Computed values

PBE0-D3(BJ) on r²SCAN+rVV10 geometries run on a-SiO2 after densification, one NH3 molecule, min.-energy site, 1 cell, d(center–nearest atom) = 2.89 Å in pristine glass, min. contact d(H···O) = 2.24 Å (remark: not checked against measurements; the glass is a bond-switching model) finished: incorporation energy relative to the isolated gas species (negative if bound) = -0.55 eV
RPBE on rescaled r²SCAN geometries run on AuAl2 (purple plague) [Fm-3m], oxygen interstitial (O_i), most favorable site, O 2-fold coordinated to Al, μ_O referenced to H2O consumed and H2 formed (remark: not checked against measurements) finished: E_sol (no ZPE) = 0.97 eV, impurity solution energy after r2SCAN zero-point correction = 0.76 eV
r²SCAN on r²SCAN+rVV10 geometries run on amorphous Si4O5N2 network, one HCl molecule, min.-energy site, 1 cell, d(center–nearest atom) = 2.76 Å in pristine glass, min. contact d(H···O) = 1.61 Å (remark: not checked against measurements; a learned potential made the glass; for the intact gas, which may also react with the glass) finished: incorporation energy relative to the isolated gas species (negative if bound) = 0.04 eV
r²SCAN run on interstitial In in amorphous SiBCN containing 8% H, defect charge +1, EF at mid-gap, mean over cells (lowest-energy site in each) (remark: not checked against measurements; the glass is a bond-switching model; the guest binds to a flaw of the glass in some cells; the glass settled further in some cells) finished: dissolution energy relative to bulk In = 0.44 eV, solution energy relative to an isolated In atom = -1.96 eV
RPBE on r²SCAN geometries run on MoN [Pnma], interstitial Co (remark: not checked against measurements; the perfect host can distort, which makes this less sure) finished: dissolution energy of Co, referenced to bulk Co = 3.69 eV
RPBE on r²SCAN geometries run on Ti2N (dititanium nitride) [P42/mnm], silicon-on-titanium substitution (Si_Ti) (remark: not checked against measurements) finished: defect formation energy of dissolved Si, chemical potentials fixed by bulk Si and bulk Ti = 3.05 eV
DD-PBE0 on r²SCAN geometries run on copper interstitial in amorphous Sc2O3, defect charge +1, EF at mid-gap, mean over cells (lowest-energy site in each) (remark: not checked against measurements; a learned potential made the glass) finished: solution energy relative to an isolated Cu atom = -2.37 eV
rev-vdW-DF2 on r²SCAN+rVV10 geometries run on H-free amorphous silicon oxycarbide with 9 at.% C (Si42C10O64 model), one Ne atom, min.-energy site, 1 cell, d(center–nearest atom) = 3.03 Å in pristine glass, min. contact d(Ne···O) = 3.04 Å (remark: not checked against measurements; the glass is a bond-switching model) finished: incorporation energy relative to the isolated gas species (negative if bound) = -0.09 eV
RPBE on rescaled r²SCAN geometries run on Ir (iridium) [Fm-3m], vacancy-trapped carbon, C coordinated by 5 Ir, vacancy formation energy included, C from CH4 releasing H2 (remark: not checked against measurements) finished: E_sol (no ZPE) = 4.37 eV, impurity solution energy after r2SCAN zero-point correction = 3.84 eV
r²SCAN run on RuTi [Pm-3m], copper-on-ruthenium substitution (Cu_Ru) (remark: not checked against measurements) finished: defect formation energy of dissolved Cu, chemical potentials fixed by bulk Cu and bulk Ru = 1.81 eV
r²SCAN+rVV10 on rescaled r²SCAN geometries run on CuAl2 [I4/mcm], interstitial H, most stable site, H taken from H2 gas (remark: not checked against measurements) finished: E_sol (no ZPE) = 0.40 eV, impurity solution energy after r2SCAN zero-point correction = 0.45 eV
RPBE on r²SCAN geometries run on Mo2C (dimolybdenum carbide) [Pbcn], aluminum-on-carbon substitution (Al_C), chemical potentials bounded by the elemental phases or spontaneous vacancy formation, competing compounds not considered (remark: not checked against measurements) finished: defect formation energy of dissolved Al, Mo-rich chemical potentials, bulk Al reference = 4.26 eV, defect formation energy of dissolved Al, C-rich chemical potentials, bulk Al reference = 4.80 eV
RPBE on r²SCAN geometries run on TiN (titanium nitride) [Fm-3m], palladium-on-titanium substitution (Pd_Ti) (remark: not checked against measurements) finished: defect formation energy of dissolved Pd, chemical potentials fixed by bulk Pd and bulk Ti = 5.81 eV
RPBE on r²SCAN geometries run on TiAl3 [I4/mmm], Ge on Al's site, the lowest of the inequivalent sites, rich limits set by the pure elements or spontaneous vacancies, ignoring other compounds (remark: not checked against measurements) finished: defect formation energy of dissolved Ge, Ti-rich chemical potentials, bulk Ge reference = -0.58 eV, defect formation energy of dissolved Ge, Al-rich chemical potentials, bulk Ge reference = -0.06 eV
RPBE on r²SCAN geometries run on NiAl (nickel monoaluminide) [Pm-3m], copper-on-aluminum substitution (Cu_Al) (remark: not checked against measurements) finished: defect formation energy of dissolved Cu, chemical potentials fixed by bulk Cu and bulk Al = 1.11 eV
RPBE on r²SCAN geometries run on MoSi2 (molybdenum disilicide) [I4/mmm], zinc-on-silicon substitution (Zn_Si), chemical potentials bounded by the elemental phases or spontaneous vacancy formation, competing compounds not considered (remark: not checked against measurements; may not be converged with the cell's size) finished: defect formation energy of dissolved Zn, Mo-rich chemical potentials, bulk Zn reference = 0.25 eV, defect formation energy of dissolved Zn, Si-rich chemical potentials, bulk Zn reference = 0.94 eV
r²SCAN on r²SCAN+rVV10 geometries run on amorphous InGaZnO4 network, one H2O molecule, min.-energy site, 1 cell, d(center–nearest atom) = 2.05 Å in pristine glass, min. contact d(H···O) = 1.31 Å (remark: not checked against measurements; a learned potential made the glass; bonds of the glass change; for the intact gas, which may also react with the glass) finished: incorporation energy relative to the isolated gas species (negative if bound) = -0.16 eV
PBEsol on r²SCAN geometries run on silver interstitial in amorphous Ti37Al27C36, initial guess: largest voids, structure relaxed, mean across sites (remark: not checked against measurements; a learned potential made the glass; the glass settled further at some sites) finished: dissolution energy relative to bulk Ag = 0.56 eV
rev-vdW-DF2 on r²SCAN+rVV10 geometries run on amorphous TiO2, one Ar atom, at one cell's lowest site, centred 2.5 Å from the nearest atom of the undisturbed glass, closest contact Ar to O 2.78 Å (remark: not checked against measurements; a learned potential made the glass) finished: incorporation energy relative to the isolated gas species (negative if bound) = 0.52 eV
r²SCAN+rVV10 run on hydrogenated amorphous silicon carbonitride (SiCN:H) with 39% H (modelled as Si36N22C28H54), one He atom, at one cell's lowest site, centred 2.29 Å from the nearest atom of the undisturbed glass, closest contact He to H 2.30 Å (remark: not checked against measurements; the glass is a bond-switching model) finished: incorporation energy relative to the isolated gas species (negative if bound) = -0.03 eV, zero-point vibrational energy (ZPVE) correction to the solution energy = 0.02 eV
HSE06 on r²SCAN geometries run on an extra Ga atom in amorphous SiO2, charge +1, Fermi level at mid-gap, mean over cells' lowest sites (remark: not checked against measurements; a learned potential made the glass) finished: solution energy relative to an isolated Ga atom = -1.94 eV
optB86b-vdW on r²SCAN geometries run on Ti5Si3 (pentatitanium trisilicide) [P63/mcm], nickel-on-silicon substitution (Ni_Si) (remark: not checked against measurements; a lower electronic state may exist) finished: defect formation energy of dissolved Ni, chemical potentials fixed by bulk Ni and bulk Si = 1.62 eV
r²SCAN run on TiAl [P4/mmm], B trapped at a vacancy of Al, B next to 8 Ti and 4 Al, including the vacancy's formation, B taken from α-rhombohedral B, removed Al referred to the pure element (remark: not checked against measurements; run without spin, though r2SCAN would give the crystal moments) finished: E_sol (no ZPE) = 1.78 eV
r²SCAN run on calcium interstitial in amorphous Si3N4, defect charge +2, EF at mid-gap, mean over cells (lowest-energy site in each) (remark: not checked against measurements; a learned potential made the glass; the guest binds to a flaw of the glass in some cells) finished: dissolution energy relative to bulk Ca = -1.39 eV, solution energy relative to an isolated Ca atom = -3.49 eV
r²SCAN+rVV10 run on organosilicate glass (SiCOH) in porous form (methyl:Si = 2:3, cell formula Si27C18O45H54), one N2 molecule, min.-energy site, 1 cell, d(center–nearest atom) = 2.96 Å in pristine glass, min. contact d(N···H) = 2.82 Å (remark: not checked against measurements; the glass is a bond-switching model) finished: incorporation energy relative to the isolated gas species (negative if bound) = -0.19 eV, zero-point vibrational energy (ZPVE) correction to the solution energy = 0.02 eV
HSE06 on r²SCAN geometries run on an extra Na atom in amorphous In2O3, charge +1, Fermi level at mid-gap, mean over cells' lowest sites (remark: not checked against measurements; a learned potential made the glass) finished: solution energy relative to an isolated Na atom = -3.53 eV
PBEsol on r²SCAN geometries run on CoSi2 (cobalt disilicide) [Fm-3m], germanium-on-cobalt substitution (Ge_Co) (remark: not checked against measurements) finished: defect formation energy of dissolved Ge, chemical potentials fixed by bulk Ge and bulk Co = 2.39 eV
rev-vdW-DF2 on r²SCAN+rVV10 geometries run on amorphous SiO2 with one OH group to six Si (modelled as Si36O75H6), one Xe atom, at one cell's lowest site, centred 3.24 Å from the nearest atom of the undisturbed glass, closest contact Xe to O 3.29 Å (remark: not checked against measurements; the glass is a bond-switching model) finished: incorporation energy relative to the isolated gas species (negative if bound) = -0.24 eV
r²SCAN run on Ni3Al (trinickel aluminide) [Pm-3m], F bound to the Ni vacancy, F with 1 Al and 2 Ni neighbors, including Ni vacancy formation, chemical potentials from gaseous F2 for F and the pure element for Ni (remark: not checked against measurements; run without spin, though r2SCAN would give the crystal moments) finished: E_sol (no ZPE) = 0.02 eV, heat of solution with zero-point correction = 0.03 eV
RPBE on rescaled r²SCAN geometries run on TiSi2 (titanium disilicide) [Fddd], S bound to the Ti vacancy, S coordinated by 4 Ti and 6 Si, one Si displaced from its site onto the Ti sublattice, vacancy formation energy included, S from H2S with H2 as by-product, removed Ti referenced to elemental Ti (remark: not checked against measurements) finished: E_sol (no ZPE) = 4.34 eV, impurity solution energy after r2SCAN zero-point correction = 4.25 eV
PBEsol on rescaled r²SCAN geometries run on TaN (tantalum nitride) [P-6m2], F bound to the Ta vacancy, F coordinated by 2 Ta and 4 N, vacancy formation energy included, F from HF releasing H2, removed Ta referenced to elemental Ta (remark: not checked against measurements) finished: E_sol (no ZPE) = 4.25 eV, impurity solution energy after r2SCAN zero-point correction = 4.23 eV
PBEsol on r²SCAN geometries run on copper interstitial in amorphous SrTiO3, defect charge +2, EF at mid-gap, mean over cells (lowest-energy site in each) (remark: not checked against measurements; a learned potential made the glass) finished: dissolution energy relative to bulk Cu = 1.16 eV, solution energy relative to an isolated Cu atom = -2.91 eV